KAgCl3 (C2/c) by SevenNet-l3i5 (machine-learned potential) (remark: doubtful: it relaxed to a cell whose proportions differ from the given one's by over 8%) → B0 9 GPa
BaBi3(3 1 1) slab (Pm-3m), film thickness 9.1 Å by r2SCAN meta-GGA → theoretical bandgap energy 0.00 eV
Au2AgAlTe4 (I-42m), gold-site manganese, 1 out of 8 by r2SCAN meta-GGA → substitution energy E_sub -1.20 eV
CrFe3Ir4(1 0 0) slab (I4/mmm), film thickness 5.6 Å by DFT (PBEsol) (remark: doubtful) → mean nearest-neighbour distance 2.552 angstrom, distance between the top and bottom atomic planes of the slab 3.664 angstrom, minimum distance between any two atoms 2.536 angstrom
ordered W0.75Mo0.25N (Pmn2_1) by HSE06 hybrid DFT → theoretical bandgap energy 0.00 eV
HfGaAl(0 0 1) slab (P4/nmm), film thickness 20.9 Å by HSE06 hybrid DFT → theoretical bandgap energy 0.00 eV
SrMg2O3 (Immm), (010) surface, 8.3 Å film by MVS → electron affinity χ 1.05 eV
Nb3Sb (Pm-3n), neutral Nb vacancy, 32-atom cell, Nb-rich by PET-OMat-S (machine-learned potential) → ΔEf 1.97 eV
2H-cadmium iodide, atomically thin sheet, 3-layer-thick film by DFT-LDA → IP 6.34 eV
Re3SnS4Te4 (R3m) by HSE12s → N(E) within ~0.4 eV of EF 0.345 states/eV per atom
LiNbO2 (P63/mmc), Al substituting for Li, 1 in 8 by PBEsol+U → theoretical width of the largest electronic gap close to EF 1.246 eV, theoretical energy gap between occupied and unoccupied states 0.000 eV
ordered AlP0.25As0.75(11-20) slab (P3m1), film thickness 9.9 Å by HSE06 hybrid DFT → theoretical lowest direct band-gap energy E_dir 2.493 eV
Pt2Te3 (R-3c), neutral Pt vacancy, 30-atom cell, Te-rich by DFT (PBEsol) → ΔEf -0.08 eV
Hf4MnRh3 (P4/mmm), (110) surface, 11.4 Å film by HISS → WF 4.29 eV
Sc4CdZnO8 (F-43m), neutral O interstitial, 28-atom cell by HSE06 hybrid DFT → theoretical width of the largest electronic gap close to EF 4.474 eV, theoretical energy gap between occupied and unoccupied states 4.474 eV
Ni7Zn (Fm-3m), neutral zinc-on-nickel antisite (next to 10 Ni and 2 Zn), 32-atom simulation cell by r2SCAN meta-GGA → N(E) within ~0.4 eV of EF 0.959 states/eV per atom, spin polarization near the Fermi level -62.95 %, M_tot per cell 15.61 μ_B, maximum site-projected spin moment 0.763 μ_B
La6PSb5(0 1 0) slab (C2/m), film thickness 20.3 Å by MACE-MPA-0 (machine-learned potential) → E_surf 0.86 J/m^2
ErNiC2(0 1 0) slab (Amm2), film thickness 4.5 Å by DFT (PBEsol) (remark: doubtful) → total magnetic moment per atom 0.61 μB/atom
Ga4NP2As (Pmm2), arsenic-site sulfur, 1 out of 4 by HSE06 hybrid DFT → theoretical width of the largest electronic gap close to EF 0.907 eV, theoretical energy gap between occupied and unoccupied states 0.000 eV
Ba4Zn2In(10-11) slab (R-3m), film thickness 9.8 Å by HSE06 hybrid DFT → N(E) within ~0.2 eV of EF 0.661 states/eV per atom
ordered Cs0.5K0.5C(0 1 0) slab (Pnma), film thickness 11.7 Å by DFT (PBEsol) → theoretical bandgap energy 2.57 eV
B19 MoRh(1 0 0) slab, film thickness 8.8 Å by HSE06 hybrid DFT → theoretical bandgap energy 0.00 eV; vs measured: bulk MoRh (phase not stated): band gap = 0 eV (a metal, no gap)
InAlPSb (R3m), indium-site magnesium (next to 4 Sb), 1 out of 8 by DFT-LDA (remark: doubtful: it includes the strain energy of another functional's geometry) → substitution energy E_sub -0.50 eV
GaAl2PSb2 (Imm2) by vdW-DF2 → theoretical lowest direct band-gap energy E_dir 0.614 eV